1. amorphous InGaZnO4 cooled from the melt at 3 K/ps, metal with a share of the trapped electrons at an O vacancy holding one H (charge -1; with two electrons trapped on metals): HSE06 on r²SCAN geometries (remark: such values missed their lab check; a learned potential made the glass; some sites may ionize in a larger cell; some sites include a lasting rearrangement of the glass; most sites are probably less stable than at charge +1) mean abs(C_Q) of ⁷¹Ga for 24 sites with Ga as that atom 24.2 MHz, ⁷¹Ga nuclear quadrupole coupling constant C_Q (smallest absolute value, 24 sites with Ga in that position) 8.9 MHz, ⁷¹Ga QCC magnitude (C_Q), max. of 24 sites where the metal is Ga 53.0 MHz, standard deviation (1σ) of the magnitude of the ⁷¹Ga quadrupolar coupling constant C_Q over 24 sites where that atom is Ga 10.1 MHz
2. non-crystalline Ga-Zn oxide of metal composition Ga:Zn = 5:1, nearest metal to an H on metal at interstitial H (charge -1): LAK on r²SCAN geometries (remark: such values missed their lab check; a learned potential made the glass; some sites include a lasting rearrangement of the glass; most sites probably have a lower form) ⁷¹Ga QCC magnitude (C_Q), max. of 26 sites where the metal is Ga 35.7 MHz, standard deviation (1σ) of the magnitude of the ⁷¹Ga quadrupolar coupling constant C_Q over 26 sites where that atom is Ga 7.4 MHz, mean magnitude of the ⁷¹Ga quadrupole coupling constant C_Q over the 11 sites bonded to 3 O and 1 H 21.5 MHz, mean magnitude of the ⁷¹Ga quadrupole coupling constant C_Q over the 13 sites bonded to 4 O and 1 H 22.8 MHz